gaseous MgCl(OEt)⁺, doublet, cation of: chloro(ethoxo)magnesium / ωB97X-D3(BJ) / zero-point energy 1.833 eV
gaseous SnH2(NMe2)2⁺, doublet, cation of: bis(dimethylamido)dihydridotin / ωB97X-D3(BJ) / zero-point energy 4.820 eV
gaseous Rh(OAc)3, name: tris(acetato)rhodium / ωB97X-D3(BJ) / zero-point energy 4.292 eV
gaseous VO(OH)2⁻, triplet, anion of: dihydroxooxovanadium / ωB97X-D3(BJ) / zero-point energy 0.735 eV / min. harmonic vib. freq. 92 1/cm / largest harmonic wavenumber 3933 1/cm
gaseous ZrCl3, name: zirconium trichloride / ωB97X-D3(BJ) / zero-point energy 0.091 eV
gaseous B(iPr)Cl2⁺, doublet, cation of: dichloro(isopropyl)borane / ωB97X-D3(BJ) / zero-point energy 2.671 eV
gaseous GeCl2(NCMe), name: (acetonitrile)dichlorogermanium / ωB97X-D3(BJ) / zero-point energy 1.336 eV
gaseous MgH(NEtMe), name: (ethylmethylamido)hydridomagnesium / ωB97X-D3(BJ) / zero-point energy 3.130 eV
gaseous YCl2(SMe)⁺, doublet, cation of: dichloro(methanethiolato)yttrium / ωB97X-D3(BJ) / zero-point energy 1.099 eV / min. harmonic vib. freq. 36 1/cm / largest harmonic wavenumber 3203 1/cm
gaseous MoO2(OH)⁻, singlet, anion of: hydroxodioxomolybdenum / ωB97X-D3(BJ) / zero-point energy 0.499 eV / min. harmonic vib. freq. 106 1/cm / largest harmonic wavenumber 3934 1/cm
gaseous TaI3⁻, quartet, anion of: tantalum triiodide / ωB97X-D3(BJ) / zero-point energy 0.040 eV
gaseous Au(PH3)⁺, singlet, cation of: (phosphine)gold / ωB97X-D3(BJ) / zero-point energy 0.768 eV / min. harmonic vib. freq. 356 1/cm / largest harmonic wavenumber 2573 1/cm